Simulation summary

C12H18BBrN3P (P-1) | r²SCAN+rVV10 | average Bader charge of C: -0.06 e | average Bader charge of H: -0.05 e | average Bader charge of B: 1.72 e | average Bader charge of P: 1.69 e | average Bader charge of N: -0.54 e | average Bader charge of Br: -0.09 e
CsHS2O6F2 (C2/c) | r²SCAN | electron band mass: 0.58 m0
AgYSrSeS₂ (#63) | r²SCAN | S quadrupolar coupling magnitude: 8.07 MHz | S NQR frequency ν_NQR (highest line): 4.08 MHz
C₈H₈BF₂LiN₂O₄ (#11) | r²SCAN+rVV10 shifted to the HSE06 gap | n(0): 1.55 | optical permittivity ε_opt: 2.41 | optical constant n at 589 nm: 1.57 | birefringence in the long-wavelength limit: 0.211 | birefringence Δn at 589 nm: 0.223 | Abbe number Vd: 60
W₂Ti (#69) | r²SCAN | absorptive part of the interband relative permittivity at 0.5 eV: 64 | absorptive part of the interband relative permittivity at 0.75 eV: 42 | absorptive part of the interband relative permittivity at 1 eV: 27 | absorptive part of the interband relative permittivity at 1.25 eV: 23 | absorptive part of the interband relative permittivity at 1.5 eV: 25 | absorptive part of the interband relative permittivity at 2 eV: 22
Rh₁₂Ca₂Si₇ (#147) | r²SCAN | n(Rh 4d) per atom summed over filled states: 8.4 | EF-referenced center of mass of the occupied Rh 4d partial DOS: -2.77 eV | n(Si 3p) per atom summed over filled states: 2.7 | EF-referenced center of mass of the occupied Si 3p partial DOS: -4.02 eV
GaAu₃Ag₂ (#15) | r²SCAN | average Bader charge of Ag: 0.20 e | average Bader charge of Au: -0.36 e | average Bader charge of Ga: 0.68 e
Co₄Yb₅Si₁₄ (#14) | r²SCAN | n(Yb 5d) per atom summed over filled states: 2.3 | EF-referenced center of mass of the occupied Yb 5d partial DOS: -4.01 eV | n(Yb 4f) per atom summed over filled states: 13.6 | EF-referenced center of mass of the occupied Yb 4f partial DOS: -0.56 eV | n(Co 3d) per atom summed over filled states: 8.0 | EF-referenced center of mass of the occupied Co 3d partial DOS: -2.19 eV
PdNbTi₂ (#123) | r²SCAN | C_abs/V of a small sphere in water (400–700 nm): 14 μm²/μm³ | C_abs/V of a small sphere in water (700–1350 nm): 4.0 μm²/μm³
Pt₄Ni₃Sb (#139) | r²SCAN | mean Bader atomic volume of nickel: 10.2 Å3 | mean Bader atomic volume of platinum: 17.0 Å3 | mean Bader atomic volume of antimony: 15.2 Å3
Am₂Cs₃Cl₈ (#2) | r²SCAN+rVV10 | on-site magnetic moment m_Am: 6.13 Bohr magnetons
FeCuBi₂O₆ (#146) | r²SCAN+U | bulk modulus B0: 121 GPa